DFT results

Calculations on RuO4 adsorbed on dried a-SiO₂ with strained, exposed Si sites and 1.4 free OH/nm² (surface cell area 1.45 nm², p = 10 Pa) with transition-state theory on HSE06-D3(BJ)//r2SCAN+rVV10 (remark: not checked against measurements; one patch of a glass that a learned potential made; the slab has a lower form) yield a log10 of the equilibrium fractional coverage by the intact molecule, ignoring reactions (250 °C) of -6.5.